{"formula": "ferric titanate (Fe2TiO5)", "sg": "No. 15", "case": "Zr at the Ti position (Zr(Ti)), 1 out of 4", "xc": "r²SCAN+rVV10", "substitution energy [eV]": -0.67}
{"formula": "Cr3Si-type V3Ni", "case": "Mo at the vanadium position (Mo(V)), 1 out of 24", "xc": "DFT (PBEsol)", "substitution energy [eV]": 0.33}